Computed values

CuKC2N2 (R-3m) by GGA-PBEsol -> directional harmonic mean hole mass ⟨1/mh*⟩⁻¹ 4.629 mₑ, stiffness matrix element C11 11.51 GPa, stiffness matrix element C12 5.86 GPa, stiffness matrix element C13 15.33 GPa, stiffness matrix element C33 64.25 GPa
MgTe2O5 (C2/c) by MS1 -> directional harmonic mean hole mass ⟨1/mh*⟩⁻¹ 3.598 mₑ
ordered NaAuSe0.5S2.5 (C2) by TPSS -> directional harmonic mean hole mass ⟨1/mh*⟩⁻¹ 1.109 mₑ
B6NAs5 (Pmm2) by r²SCAN -> directional harmonic mean hole mass ⟨1/mh*⟩⁻¹ 0.228 mₑ